Computed values

| crystal | functional | log10(ρc [Ω·cm²]) |
|---|---|---|
| As dopant occupying Si site 2 in plane 2 of an amorphous Ti$_{0.50}$Si$_{0.50}$ contact to Si (1 Ti and 4 Si nearest neighbors, sample 26) | a tunnelling model on HSE06 + SOC | -9.34 |
| indium dopant replacing silicon at site 2 of atomic plane 3 (coordinated by 4 Si) at the interface between silicon and amorphous Ti$_{0.50}$Si$_{0.50}$, sample 1 | a tunnelling model on HSE06 + SOC | -8.78 |
| aluminum incorporated in the film on the silicon site surrounded by 7 titanium and 1 silicon atoms (site 5) in sample 9 of silicon contacted with amorphous Ti$_{0.50}$Si$_{0.50}$ | a tunnelling model on HSE06 + SOC | -8.06 |
| indium interstitial at site 2, surrounded by 3 Ge and 4 Si atoms, in an amorphous Ti$_{0.50}$(Si,Ge)0.50 contact layer on Si$_{0.5}$Ge$_{0.5}$ (sample 15) | a tunnelling model on r2SCAN (VASP, relaxed, spin orbit: False) | -9.06 |
| phosphorus dopant replacing silicon at site 3 of atomic plane 3 (coordinated by 4 Si) at the interface between silicon and amorphous Co$_{0.50}$Si$_{0.50}$, sample 2 | a tunnelling model on r2SCAN (VASP, relaxed) | -9.38 |
| antimony dopant replacing germanium at site 3 of atomic plane 4 (coordinated by 1 Ge and 3 Si) at the interface between Si$_{0.5}$Ge$_{0.5}$ and amorphous Ti$_{0.50}$(Si,Ge)0.50, sample 4 | a tunnelling model on HSE06 + SOC | -9.32 |
| S in a void of the film (site 3, with 3 Ti, 1 Ge and 3 Si as neighbours) at a contact of amorphous Ti0.50(Si,Ge)0.50 on Si0.5Ge0.5, sample 10 | a tunnelling model on HSE06 (VASP, unrelaxed) | -9.08 |
| wide model 9 of the a-Ti$_{0.50}$Si$_{0.50}$/Si interface with Sn_Si in plane 4 (site 8, 4 Si in the first shell) | a tunnelling model on r2SCAN (VASP, relaxed) | -9.15 |